DFT results

| Formula | Case | Functional | Ru Bader charge (ground state) [e] | Bader charge of Ru with the core hole (hole charge included) [e] |
|---|---|---|---|---|
| bare Ru(0001) | surface Ru atom (bonded to 9 Ru, and to N of the adsorbate; 0.1 Å above the adsorbate-free surface's top heavy atom) beside intact adsorbed HNEt2, coverage 0.99 per nm² | r²SCAN on r²SCAN+rVV10 geometries | 0.10 | -0.18 |